DFT-PBEsol predicts that a neutral Hf-on-Co antisite in HfCoP [Pnma] (24-atom cell, from the pure elements) (remark: doubtful: it includes the strain energy of another functional's geometry) has a formation energy of 2.79 eV. MACE-MPA-0 (machine-learned potential) gives a neutral vacancy on the palladium sublattice in ZrCo4Pd [F-43m] (24-atom cell, from the pure elements) a formation energy of 2.30 eV. DFT (LDA) predicts that ZnHfO3 [R-3] (remark: doubtful) has a hole mass (harmonic mean over directions) of 1.592 m_e. DFT-r2SCAN gives KLiCu2Br4 [I222] an electron effective mass of 0.56 m_e. DFT (LDA) gives the (001) Ta4NbC4 surface [I4/m] (6.7 Å film) a computed band gap of 0.00 eV. DFT-PBEsol predicts that MgPd8 [I4/mmm] (remark: without LO-TO splitting) has a highest zone-center phonon of 277 cm-1. rVV10 predicts that ScInTe3 [Cmc21] has a computed band gap of 0.30 eV. DFT-PBEsol gives Pd6AgAlGa [Fmm2] a formation energy of -0.48 eV/atom. MACE-MPA-0 (machine-learned potential) gives the (010) MgPt2Si2 surface [C2/m] (13.7 Å film) a surface energy of 1.65 J/m2. r²SCAN+rVV10 gives the (11-20) surface of PbSnSSe [R3m] (10.5 Å film) (remark: doubtful: the cells may differ in a second way, such as a distortion that only some of them made, so their differences needn't come from the stated change) a computed band gap of 0.64 eV. B3LYP gives Ba2CuSi2O7 [P-421m] a computed gap between filled and empty levels of 3.399 eV and a largest spin moment on one atom of 0.750 μB. OFR2 gives an atomically thin sheet of SnPtO4 [C2/m] (3 layers) (remark: doubtful) a hole mass (harmonic mean over directions) of 2.256 m_e. DFT-r2SCAN gives a molybdenum-on-silicon substitution in Fe5Si3 [P63/mcm] (1 in 12) (remark: doubtful) a density of states within about 0.4 eV of the Fermi level of 0.667 states/eV per atom, a spin polarisation near the Fermi level of -48.84 %, a net spin moment of the cell of 35.74 μB and a largest spin moment on one atom of 2.409 μB. r²SCAN+rVV10 gives an antimony-on-sulfur substitution (next to 3 Ta) in HfTaS2Te2 [P3m1] (1 in 8) a density of states within about 0.4 eV of the Fermi level of 0.399 states/eV per atom. DFT-r2SCAN gives the (010) Nb2Te3 surface [C2/m] (3.6 Å film) (remark: doubtful: it includes the strain energy of another functional's geometry) a surface energy of 0.59 J/m2. r²SCAN+SOC gives Nb substituting for Sn in CoSn2 [I4/mcm] (1 in 16) a density of states within about 0.4 eV of the Fermi level of 0.530 states/eV per atom.